According to PBE+D3, InGaAlN3 [Cm, No. 8] has a cell volume per atom of 12.6 Å³ per atom.
According to WC, iron monosilicide [Pm-3m, No. 221] has a cell volume per atom of 10.3 Å³ per atom.
According to PBEsol, Ce2CuS4 [I4/mmm, No. 139] (remark: doubtful) has a DOS near EF (about ±0.2 eV) of 1.840 states/eV per atom.
According to revPBE, GdYO2 [R3m] (remark: doubtful) has a DOS near EF (about ±0.2 eV) of 1.016 states/eV per atom and a spin polarisation near the Fermi level of -22.51 %.
At the PBE level, aluminium shows a ρ of 2.724 g cm⁻³, an average nearest-neighbour interatomic distance of 2.855 Å, a cell length a of 4.037 Å and an average distance from the Al site to its 12 nearest neighbors of 2.855 Å. As measured, Al (Fm-3m) has a density of 2.7 g/cm³ (cubic, 293 K) and a = 4.04 Å.
According to mBJ, indium(III) arsenate [P3121, No. 152] has a calculated energy band gap of 4.85 eV.
At the HSE06 level, disodium sulfide [P63/mmc, No. 194] shows a calculated energy band gap of 2.66 eV.
At the PET-OMat-S (machine-learned potential) level, CeNi4Cd [F-43m, No. 216] (under uniaxial strain of -0.75% in the [001] direction) (remark: without LO-TO splitting) shows an ω_max(Γ) of 289 cm-1.